Task: estimate the PBEsol result for LaYbSe2S in Cmc21.
Answer: mean electron mass 0.54 electron masses

Q: What does r2SCAN give for the neutral Ga_Ge defect in Sc3RuGa3Ge2 in P31m (simulation box of 54 atoms)?
A: The density of states within about 0.4 eV of the Fermi level is 0.284 states/eV per atom.

Q: What does MACE-MPA-0 (machine-learned potential) give for the neutral O_i defect in La3Zn8In3 in C2/m (28-atom host supercell, chemical potentials taken from the elemental phases) (remark: doubtful)?
A: The defect formation energy is -3.36 eV.

Task: estimate the HSE06 result for the neutral V_Ge defect in CaRh2Ge2 in I4/mmm (simulation box of 25 atoms).
Answer: density of states within about 0.4 eV of the Fermi level 0.330 states/eV per atom

Q: What does r2SCAN give for a (010) slab of HfTi7N4 in Imm2 (10.4-Å-thick slab)?
A: The mean distance to the nearest neighbour is 2.049 Å, the distance between the film's outermost nuclei is 9.522 Å and the shortest distance between two atoms is 1.979 Å.

Q: What does r2SCAN give for Zr substituting for Hf in Hf2PdCu in P4/mmm (1 in 16)?
A: The substitution energy is -0.04 eV.

Task: estimate the HSE06 result for a neutral Bi-on-Y antisite in Y4Bi3 in I-43d (28-atom cell).
Answer: density of states within about 0.4 eV of the Fermi level 0.713 states/eV per atom

Task: estimate the r2SCAN result for a neutral O interstitial in Zn4S3Te in Cm (32-atom cell, from the pure elements).
Answer: defect formation energy -0.27 eV

Q: What does LDA give for the (001) surface of NiPt in I41/amd (3.8 Å film)?
A: The work function is 5.84 eV.

Q: What does LDA give for a sheet of TiP2O6F2 in P-3m1 (3 layers)?
A: The computed smallest direct gap is 2.416 eV.

Q: What does HSE06 give for the Sr_Ba defect (next to 4 Ag and 3 Cu) in Ba2AgCu in Pmc2_1 (substituted fraction x = 1/16) (remark: doubtful: it includes the strain energy of another functional's geometry)?
A: The substitution energy is -0.04 eV.

Q: What does HSE06 give for a (100) slab of YAu in Cmcm (7.4-Å-thick slab)?
A: The computed band gap is 0.00 eV.